Calculated properties

With r2SCAN+rVV10//rev-vdW-DF2, we obtain for Al(CH3)3* ⟶ Al(CH3)2* + CH3* on Al/Ir-terminated IrAl(110) with a PF3 areal density of 2.9 per nm² (slab cell with a surface area of 1.02 nm²) (remark: the same calculation in rev-vdW-DF2 missed its lab check on clean surfaces' barriers; a bond is so stretched that an adsorbate may be little more than its pieces; an adsorbed state may be short-lived; no saddle, as the path falls straight to the products) an energy of the proposed path's top above the adsorbed reactant of 0.02 eV.
Calculations on an In atom (with a share of the trapped electrons; neighbours O at 2.10, 2.15 and 2.21 Å; nearest metal In at 3.07 Å; 2.59 Å from the defect) at interstitial H (charge -1; as a hydroxyl; nearest metals In at 2.6 Å, In at 2.6 Å, In at 2.9 Å, In at 3.2 Å and In at 3.5 Å) in amorphous ternary oxide containing indium and gallium in a mole ratio of 3 to 1 with r²SCAN (remark: such values missed their lab check, which had only other elements; a learned potential made the glass; metals trap two of the electrons, and in HSE06 such forms are almost never as stable as charge +1; the sign means little, as η is near 1) yield a quadrupole coupling C_Q of ¹¹⁵In of -236 MHz and a field-gradient asymmetry η of 0.92.
With rev-vdW-DF2, we obtain for the reaction Mo(PF3)6(g) + 18 CH3CH2OH(g) → Mo(s) + 18 CH3CHO(g) + 6 PH3(g) + 18 HF(g) (remark: this method missed its lab check, putting depositions too far uphill) a reaction free energy with each gas at 1 bar (400 °C) of -0.62 eV.
With r2SCAN+rVV10, we obtain for monoclinic (P21/c) ZrO2 with Sc on 12.5% of the cation sites and Mo on 6.25% of the cation sites (stress-free, one quasi-random Zr26Sc4Mo2O64 cell) a mean Bader charge of Sc of 2.12 e, a mean Bader charge of Zr of 2.68 e, a mean Bader charge of Mo of 2.84 e and a mean Bader charge of O of -1.31 e.
Calculations on a C vacancy with added 3 H near the interface of nitrided SiO2 on the polar faces of 4H-SiC (nitrided SiO2/4H-SiC interface 1 (Si face, (0001)), 3.8 Å into the 4H-SiC) with r²SCAN (remark: one site in one model; the same calculation in HSE06 missed its lab check) yield a transition level above valence band of 4H-SiC (+1/0) of 1.65 eV and a transition level above valence band of 4H-SiC (0/-1) of 2.16 eV.
Calculations on polar o-HfO2 with 6.25% of the cations replaced by Y and 1.56% of the O sites left vacant as compensation ((111) layer under equibiaxial strain of -1%, one Hf30Y2O63 special quasi-random cell, domain-wall-free switching with interchange of spacer and polar sublayers) with HSE06 on r2SCAN+rVV10 geometries (remark: not checked against measurements) yield a switching barrier of 60.0 meV per formula unit.
Calculations on Sn_Cu at the θ-CuAl2(001) (Al-terminated)/bilayer-graphene coincidence interface (solute coverage of one atom per 1.08 nm², surface unit cells matched 3:20, relative rotation 15°, 3.5% and -0.4% strain on graphene) with r2SCAN+rVV10 (remark: not checked against measurements; an idealized interface, with no sites tried inside the graphene) yield a free-surface segregation energy from a substitutional site in bulk CuAl2 (negative if bound) (solute on the CuAl2 fracture surface) of -1.50 eV.
With r²SCAN, we obtain for an O–O defect pair (O_P–O_P) in zinc-blende GaP (+2 charge state, C_2v configuration) a mean distance from O to 3 Ga neighbours (for the other of the defect's two O, 64-site cell, one k-point) of 2.015 Å, a mean distance from O to 3 Ga neighbours (for one of the defect's two O, 64-site cell, one k-point) of 2.012 Å and a net spin moment of 0 μB.
With HSE06 (partly with r2SCAN force constants) + T-matrix and Boltzmann transport, we obtain for interstitial Mn in 3C-SiC (F-43m) (charge +1, no free-carrier scattering) (remark: the same calculation in r2SCAN missed its lab check on dopants that give free carriers; the defect's scattering is probably a little low; may not be converged in the phonon mesh) a threshold defect concentration (lowering the lattice thermal conductivity at 300 K by 10%) of 7.1e+18 cm⁻³ and a threshold defect concentration (lowering the lattice thermal conductivity at 300 K by 50%) of 1e+20 cm⁻³.
Calculations on a Ga atom (bonded to 4 O at 1.83 to 1.86 Å) (the highest in coupling of 3 such) in non-crystalline In–Ga–Zn oxide with [In]:[Ga]:[Zn] = 2:3:1 (pristine structure from quench run 7) with HSE06 on r2SCAN geometries (remark: such values missed their lab check; a learned potential made the glass; the sign means little, as η is near 1) yield a quadrupole coupling C_Q of ⁷¹Ga of 15.8 MHz.
With GGA-PBEsol, we obtain for cubic Ru (Fm-3m) (under equibiaxial tensile strain in the (110) plane, relaxed along the normal) (remark: not checked against measurements; in r2SCAN an instability sets in before the peak) an ideal biaxial strength (first peak of the true stress) of 47.5 GPa and an engineering biaxial strain at the peak stress of 14 %.
Calculations on O interstitial at the 1/2⟨111⟩ screw dislocation in cubic Nb (Im-3m) (b = 1/2⟨111⟩, line direction ⟨111⟩, defect spacing of 8.5 Å along the line) with GGA-PBEsol (remark: the same calculation in r2SCAN missed its lab check in other metals) yield a binding energy to the dislocation (positive if they attract) of 0.11 eV.
With binary-encounter-Bethe (BEB) theory on G0W0 levels//ωB97X-D3(BJ), we obtain for gaseous InH2(NHMe) (name: dihydrido(methylamido)indium) (remark: not checked against measurements) a total electron-impact ionization cross section at 10 eV of 0.229 Å², a total electron-impact ionization cross section at 12 eV of 0.817 Å², a total electron-impact ionization cross section at 15 eV of 2.08 Å², a total electron-impact ionization cross section at 20 eV of 4.50 Å², a total electron-impact ionization cross section at 30 eV of 7.81 Å² and a total electron-impact ionization cross section at 50 eV of 10.6 Å².
With LAK ΔSCF on r2SCAN geometries, we obtain for an O atom (bonded to 3 Hf at 2.01 to 2.16 Å; 2.7 Å from the defect's centre; 4.1 Å into the monoclinic HfO2(010) from the electrode's outer plane) at H on O's site (2.0 Å into the monoclinic HfO2(010) from the electrode's outer plane) in a stack of MIM structure with a monoclinic HfO2(010) dielectric, TiN(001) electrodes and 3.7 × 10¹⁴ cm⁻² of excess O (remark: atoms' shifts narrowly missed their lab check; one small model of the interface) a core-level O 1s binding-energy shift (relative to the same atom without the defect) of 0.16 eV.
With LC-ωPBE-D3(BJ)/SMD//B3LYP-D4, we obtain for water attack that cleaves the Ge–N bond of the oxidized germanium nitride surface model GeF3-NHGe(OH)3 in an aqueous medium (associative route in pure H₂O, 3 explicit waters in addition to the reactants) (remark: this method missed its lab check) a Gibbs energy of the fourth intermediate relative to the separated reactants (adduct, 25 °C) of -53.8 kJ/mol, a Gibbs energy of the fifth transition state relative to the separated reactants (Ge-N breaks, 25 °C) of -9.4 kJ/mol and a Gibbs energy of the product complex relative to the separated reactants (25 °C) of -69.8 kJ/mol.
With PBEsol ΔSCF on r2SCAN+rVV10 geometries, we obtain for a C atom (in a molecule with no bond to the surface; bonded to 2 H, C and P; one of 3 alike) of intact adsorbed PEt3 on (101) face of alpha-cristobalite SiO2 carrying 4.9 hydroxyls per square nanometre as single silanols (coverage = 0.61/nm2) (remark: its lab check passed, but had no case like this) a core-level C 1s binding energy (from the vacuum level of the adsorbate-free surface, calibrated to one measured line) of 290.35 eV.